MACE-MPA-0 (machine-learned potential) gives CuGdMg₂ (space group I4/mmm) an incompressibility of 48 GPa.

MACE-MPA-0 (machine-learned potential) gives Al₃Cu₄PtAg₂ (space group P3m1) (remark: without LO-TO splitting) an ω_max(Γ) of 334 1/cm.

DFT (PBEsol) gives Al₂In₃P₃Sb₂ (space group Imm2) (+1% uniaxial strain along [100], other dimensions held) a m_e* of 0.06 m₀.

WC predicts that AlFeMn (space group I4mm) has an electronic density of states near the Fermi level (within about 0.2 eV) of 0.929 states/eV per atom, a mean Fermi velocity ⟨v_F⟩ of 1.565 10⁵ m/s, a spin polarisation of the electronic states near the Fermi level of 33.68 % and a largest on-site spin moment of 0.406 μB.

PET-MAD-S 1.6 (machine-learned potential) gives ordered WGe₀.₇₅Si₁.₂₅ (space group Cm) (+1.2% biaxial strain in the (010) plane) an E_strain of 5.636 meV/atom and an average in-plane normal stress (+ tensile, − compressive) of 5.420 GPa.

PET-MAD-S 1.6 (machine-learned potential) gives Ta3Hg (space group Pm-3n) (remark: without LO-TO splitting) an ω_max(Γ) of 216 1/cm.

HSE06 hybrid DFT gives Hf₂Sr₃S₇ (space group I4/mmm) a m_e* of 0.26 m₀.

DFT (PBEsol) gives TiRbPO₅ (space group Pna2₁) (at 5 GPa) a static k value of 18.4. Measurements on TiRbPO5 (orthorhombic, Pna21) at ambient pressure find a static permittivity of 13 (single crystal, effective value).

r2SCAN meta-GGA predicts that Ir₇Ge₂Si₂ (space group P3m1) has an atomic volume of 15.2 A^3/atom.

HSE06 hybrid DFT gives Nb6WPd (space group I4/mmm) a calculated band gap of 0.00 eV.

r2SCAN meta-GGA gives TaZrS₂Te₂ (space group P3m1) a calculated band gap of 0.00 eV.

DFT (PBEsol) predicts that Ag₄Mg₂Eu (space group I4/mmm) has a magnetic moment of 1.00 μ_B/atom.

rev-vdW-DF2 predicts that LuHBrI (space group P3̄m1) (P-3m1 order with 25% unlike pairs) has an energy relative to the P3̄m1 ordering with 10% unlike pairs of 0.219 meV/atom.

r2SCAN meta-GGA gives Hg₂Mn₂SeTe₃ (space group Cm) (on the lattice of Zn2Hg2SeTe3) an electronic density of states near the Fermi level (within about 0.2 eV) of 0.040 states/eV per atom, a spin polarisation of the electronic states near the Fermi level of 57.83 % and a largest on-site spin moment of 4.388 μB.

OFR2 predicts that FeRb₂Se₂O₆ (space group R3̄m) (on the lattice of K2FeSe2O6) has a magnetic moment of 0.36 μ_B/atom.

DFT (PBEsol) gives Al₂GaPdIr₂Ti₃ (space group Amm2) an E_form of -0.80 eV per atom.